First-principles data

1. Ca3PtSn3Ge2 in P-62m: r2SCAN nearest neighbours (Pt–Sn) 2.85 Å, nearest neighbours (Sn–Ge) 2.90 Å, nearest neighbours (Ca–Pt) 3.07 Å
2. Ca4Mn3AlO10 in Pm, #6: r²SCAN+U nearest neighbours (Al–O) 1.74 Å, nearest neighbours (Mn–O) 1.85 Å, nearest neighbours (Ca–O) 2.27 Å
3. TmNiGa2 in Cmcm, #63: r2SCAN nearest neighbours (Ni–Ga) 2.47 Å, nearest neighbours (Tm–Ni) 2.78 Å
4. SrCuAl3 in I4mm, #107: r2SCAN nearest neighbours (Cu–Al) 2.52 Å, nearest neighbours (Sr–Al) 3.25 Å
5. ZrCu7Ga5 in Imm2, #44: r2SCAN nearest neighbours (Cu–Cu) 2.44 Å, nearest neighbours (Cu–Ga) 2.47 Å, nearest neighbours (Zr–Ga) 2.85 Å
6. Ag3Bi in Pmmn: r2SCAN nearest neighbours (Ag–Ag) 2.90 Å, nearest neighbours (Ag–Bi) 3.06 Å
7. ordered Ba0.125Sr0.25Ca0.625 in Pbam, #55: r2SCAN nearest neighbours (Ca–Ca) 3.96 Å, nearest neighbours (Sr–Ca) 3.98 Å, nearest neighbours (Ba–Ca) 4.02 Å
8. Rh5Sb in Cmmm, #65: r2SCAN nearest neighbours (Rh–Rh) 2.67 Å, nearest neighbours (Rh–Sb) 2.74 Å
9. Pa(SO4)2F in P-3m1: r2SCAN nearest neighbours (S–O) 1.43 Å, nearest neighbours (Pa–O) 2.24 Å, nearest neighbours (Pa–F) 2.33 Å
10. Sr3Ag in P4/mmm, #123: r2SCAN nearest neighbours (Sr–Ag) 3.40 Å, nearest neighbours (Sr–Sr) 3.77 Å
11. Hf5CuZn4 in P4/mmm, #123: r2SCAN nearest neighbours (Hf–Cu) 2.80 Å, nearest neighbours (Hf–Zn) 2.84 Å
12. RbIO2F2 in Pca21: r2SCAN nearest neighbours (I–O) 1.78 Å, nearest neighbours (I–F) 2.01 Å, nearest neighbours (Rb–F) 2.82 Å
13. Pd2MnGa in I4/mmm: r2SCAN nearest neighbours (Pd–Ga) 2.67 Å, nearest neighbours (Pd–Mn) 2.67 Å
14. C6H8MnN2O4S in Cmcm, #63: r²SCAN+rVV10 nearest neighbours (N–H) 1.02 Å, nearest neighbours (H–C) 1.08 Å, nearest neighbours (C–C) 1.39 Å, nearest neighbours (O–S) 1.48 Å, nearest neighbours (Mn–O) 2.10 Å
15. Sr3CaU2N6 in C2/m: r2SCAN nearest neighbours (U–N) 2.11 Å, nearest neighbours (Ca–N) 2.51 Å, nearest neighbours (Sr–N) 2.58 Å
16. Ni20Zn3B6 in Fm-3m, #225: r2SCAN nearest neighbours (Ni–B) 2.05 Å, nearest neighbours (Ni–Zn) 2.39 Å